Simulation summary

## TiAsCl in P3m1
PBE+D3(BJ) results
unit cell dimension a: 3.457 Å
cell length c: 5.897 Å
density ρ: 4.306 g/cm³
mean NN distance: 2.501 Å
mean interlayer spacing ⟨d⟩: 5.897 Å

## (100) KAuS surface in Cmcm, 9.4 Å film
HSE06@PBE results
calculated band gap E_g: 2.92 eV

## Al3PAs2 in P3m1
r2SCAN results
volume per atom: 22.1 Å^3/atom

## Ta₃VSe₈ in C2/m, nanosheet, 1 layer
PBE+D3(BJ) results
calculated band gap E_g: 0.00 eV

## CdSiH₆ in R3̄
PBE results
DOS near E_F (about ±0.4 eV): 0.094 states/eV per atom

## InGaAsSb in Pm, neutral In monovacancy (VIn) (site 2 of 3), 24-atom cell, from the pure elements
PBE+D4 results
remark: doubtful: it includes the strain energy of another functional's geometry
defect formation enthalpy ΔH_f: 2.49 eV

## Cs3P2BrCl8 in C2/m
r2SCAN results
mean nearest-neighbour distance of Cl: 2.345 Å
mean nearest-neighbour distance of Br: 2.810 Å

## (010) monoclinic Cu₂GeS₃ surface, 11.1 Å film
PBEsol results
surface energy per unit area: 0.50 J/m2